Computed values

With r²SCAN, we obtain for the recoil ejection of N from the surface of AlN(0001) terminated by OH on 75 % and H$_{2}$O on 25 % of the top-layer Al atoms (outward normal impulse on the nitrogen atom, bound to the surface via 4 aluminum neighbors and recessed 2.87 Å from the highest atom, 1.00 nm² simulation cell at 0 K) (remark: on a coarse k-mesh that may miss the band edges) a calculated band gap E$_{g}$ of the slab prior to recoil of 3.88 eV. With r²SCAN, we obtain for the recoil ejection of Cl from the surface of Cl-passivated 2×1 Ge(100) surface with each dimer atom capped by a single Cl (kick 25° from the outward normal at a random open azimuth to the outermost Cl, which has 1 Cl-Ge bond to the surface, 1.28 nm² cell at 0 K) (remark: on a coarse k-mesh that may miss the band edges) a calculated band gap E$_{g}$ of the slab prior to recoil of 1.35 eV. Calculations on the recoil ejection of SiF from the surface of hydroxylated α-cristobalite SiO$_{2}$(101) (4.9 OH/nm², as single silanols) with 0.6 HF/nm² added (entire SiF fragment knocked perpendicularly away from the surface, initially held by 3 Si–O bonds with its Si atom 3.13 Å lower than the highest atom, lateral cell area 1.63 nm², 0 K) with r²SCAN (remark: on a coarse k-mesh that may miss the band edges) yield a calculated band gap E$_{g}$ of the slab prior to recoil of 6.52 eV. Calculations on the recoil ejection of F from the surface of Si(100)-(2×1), with one H on each dimer atom, then modified (added HF: 2.5 per nm²) (kick along the outward normal to the F atom, which has 1 F-Si bond to the surface and is outermost, 1.18 nm² cell at 0 K) with r²SCAN (remark: on a coarse k-mesh that may miss the band edges) yield a calculated band gap E$_{g}$ of the slab prior to recoil of 1.87 eV. With r²SCAN, we obtain for the recoil ejection of GeHSiF3 from the surface of Si0.5Ge0.5(100)-(2×1), with one H on each dimer atom, then modified (added HF: 3.3 per nm²) (kick along the outward normal to the group GeHSiF3 as a whole, which has 2 Ge-Ge bonds to the surface and whose Ge lies 3.13 Å below the highest atom, 1.22 nm² cell at 0 K) (remark: on a coarse k-mesh that may miss the band edges) a calculated band gap E$_{g}$ of the slab prior to recoil of 1.88 eV.